Simulation summary

crystal & case & theory & remark & result \\
\hline
amorphous Al$_{2}$O$_{3}$ with 7.2 F atoms/nm² & O atom (bonded to H and C; donating an H bond to O) of intact adsorbed hexafluoroacetylacetone (enol), areal coverage of 0.90 per square nanometer & HSE06 ΔSCF on r²SCAN+rVV10 geometries & its lab check passed, but had no case like this; one small patch, and a learned potential made the glass; the surface is metastable, as it has a lower form & O 1s BE (vs. E$_{vac}$ of the adsorbate-free surface, one-point calibration to experiment) 540.60 eV; O 1s BE shift from the substrate signal 2.88 eV \\
amorphous HfO2 with 6.7 F per nm² & surface O atom (bonded to 4 Hf; 3.6 Å below the adsorbate-free surface's top heavy atom) beside intact adsorbed HfCl4, coverage 0.84 per nm² & r²SCAN ΔSCF on r²SCAN+rVV10 geometries & its lab check passed, but had no case like this; one small patch, and a learned potential made the glass; the surface is metastable, as it has a lower form; a bond of the surface opens & O 1s BE (vs. E$_{vac}$ of the adsorbate-free surface, one-point calibration to experiment) 536.12 eV; O 1s BE shift from the substrate signal 0.49 eV; O 1s BE shift from the substrate line (initial-state part only) 0.36 eV; O 1s final-state shift vs. the substrate line 0.13 eV \\